Compound; Symmetry; Theory; Result
Ag3BO3; P6_3/mmc; r2SCAN+rVV10; "ε″ (interband, 0.5 eV) 0.04; ε″ (interband, 0.75 eV) 0.68; ε″ (interband, 1 eV) 1.3; ε″ (interband, 1.25 eV) 1.4; ε″ (interband, 1.5 eV) 1.6; ε″ (interband, 2 eV) 1.5"
Ga6PdCe; P4/mmm; r2SCAN; mean atomic volume 18.7 Å³ per atom
Sn2In5Mg4; P2/m; r2SCAN; "EFG tensor eigenvalue Vzz for Sn 8.31 ×10²¹ V/m²; EFG asymmetry parameter η at the Sn site 0.38"
AlGaAg5; Cmcm; r2SCAN; "ε″ (interband, 3 eV) 9.3; ε″ (interband, 5 eV) 3.5"